PBE+D3 predicts that GeSiC$_2$ in P$\bar{4}$m2, #115 (-2.25% isotropic strain within the (001) plane) has an electron effective mass m* of 0.29 m_0.
DFT-PBEsol gives Mg$_2$CdZnO$_4$ in Pm, #6 an electron effective mass m* of 0.24 m_0.
PBE+D3(BJ) predicts that Zr$_2$S$_3$Se in P3m1, #156 has an electron effective mass m* of 0.64 m_0.
WC predicts that PbCdS2 in P3m1 has an electron effective mass m* of 0.41 m_0.
GLLB-SC gives MgZn$_3$O$_4$ in Cc, #9 (ε$_{biax}$ = -3% in the (001) plane, all other strains zero) an electron effective mass m* of 0.30 m_0.
WC predicts that MoSeTe in R3m, #160 has an electron effective mass m* of 0.48 m_0.
DFT-r2SCAN predicts that Ni3SeO6 in R3 (remark: not the ground state; doubtful: the gap is so narrow that the bands may be inverted) has an electron effective mass m* of 0.46 m_0.
DFT-PBE gives rock salt CaSe in Fm$\bar{3}$m, #225 an electron effective mass m* of 0.41 m_0.